DFT results

Task: estimate the PBEsol result for the Mo/Cl/Mo sandwich with bcc (001) leads and an Cl coverage of 6.7 atoms/nm² (listed from the bottom up, close-packed rows parallel) (remark: the same calculation in r2SCAN missed its lab check; an idealized interface; the parted faces rebuild).
Answer: work of separation along the weakest cleavage plane 2.30 J m-2

Task: estimate the PBEsol result for the fcc Cu(111) junction with an C areal density of 7.5 × 10¹⁸ m⁻² between the two Cu leads (listed from the bottom up, close-packed rows parallel, the two leads twinned) (remark: the same calculation in r2SCAN missed its lab check; an idealized interface; a lower structure may exist).
Answer: work of separation along the weakest cleavage plane 2.69 J m-2

Task: estimate the PBEsol result for the Σ73 (1 1 12)[1-10] symmetric tilt grain boundary in bcc W (remark: not checked against measurements; may depend on the cell's size).
Answer: work of separation, W_sep 6.48 J m-2

Q: What does PBEsol give for the Σ51 [1-10](117) symmetrical tilt grain boundary in face-centered cubic iridium (remark: not checked against measurements)?
A: The work of separation, W_sep is 5.06 J m-2.

Q: What does r2SCAN give for fcc Al with a Σ19 (331)[1-10] symmetric tilt grain boundary (remark: not checked against measurements)?
A: The work of separation, W_sep is 1.60 J m-2.

Q: What does PBEsol give for the CsCl-type RuAl Σ3 (110)/(114)[1-10] asymmetric tilt grain boundary (remark: not checked against measurements)?
A: The work of separation, W_sep is 3.91 J m-2.

Q: What does RPBE give for the Σ51 [1-10](117) symmetrical tilt grain boundary in face-centered cubic rhodium (remark: not checked against measurements)?
A: The work of separation, W_sep is 3.12 J m-2.

Q: What does PBEsol give for the Si-intercalated hcp Ru(0001) / hcp Ru(0001) junction at 7 Si atoms per nm² (listed from the bottom up, close-packed rows parallel) (remark: the same calculation in r2SCAN missed its lab check; an idealized interface; a lower structure may exist)?
A: The work of separation along the weakest cleavage plane is 4.98 J m-2.

Task: estimate the r2SCAN result for the Σ9 (221)[1-10] symmetric tilt grain boundary in CsCl-type NiAl (remark: not checked against measurements; a lower structure may exist; the cut leaves faces that lie above the crystal's plain ones).
Answer: work of separation, W_sep 4.05 J m-2